Computed values

compound & case & functional & remark & energy relative to the O adatom [eV] \\
\hline
subsurface O_i in Mo3Si(110) (Si termination) & least strongly bound atom of the O adlayer (4.4 nm⁻², 3 per cell), lowest-energy site at a depth of up to 2.15 Å, other adatoms remaining on the surface & r2SCAN+rVV10 on rescaled rev-vdW-DF2 geometries & the same calculation in rev-vdW-DF2 missed its lab check on pure metals; a host atom moved far off its site & 1.83 \\
subsurface O_i in CoSi2(111) (Si termination) & least strongly bound atom of the O adlayer (10.1 nm⁻², 5 per cell), lowest-energy site at a depth of up to 2.58 Å, other adatoms remaining on the surface & BEEF-vdW on rescaled rev-vdW-DF2 geometries & the same calculation in rev-vdW-DF2 missed its lab check on pure metals; the thin clean slab is slightly more stable with its upper planes slid; the layer reconstructs the surface, and other reconstructions may be lower; metastable, as a structure with a displaced host atom lies over 1 eV lower; reference state: metastable, as a structure with a displaced host atom lies lower & 1.06 \\